Simulation summary

Compound & Space group & Method & Rate of change of the top mode's frequency with pressure [cm-1/GPa] & Grüneisen parameter of the highest-frequency mode & γ_min for phonon modes with ω ≥ 50 cm-1 & Bulk modulus (K) [GPa] \\
\hline
PdSeO4 & C2/c & r²SCAN & 2.8 & 0.05 & -1.3 & 14 \\
L12 HfAl3 & - & r²SCAN & 5.0 & 1.73 & 1.53 & 113 \\
YCoC & P42/mmc, No. 131 & r²SCAN & 8.7 & 1.46 & 0.6 & 134 \\
CuCd2InS4 & I-42m, No. 121 & r²SCAN & 5.7 & 1.24 & -1.5 & 66 \\